Compound  System  Method  Remark  Thermodynamic charge transition level ε(0/-1) referenced to the GaN valence band maximum [eV]
H interstitial near the Al$_2$SiO$_5$/GaN(0001) interface  N-face (000-1) GaN/Al$_2$SiO$_5$ interface 2, 5.1 Å on the GaN side, bonded to 1 N in charge state +1, to 3 Ga in charge state -1  HISS  one site in one model; a metastable level in HSE06; the same calculation in HSE06 missed its lab check  2.37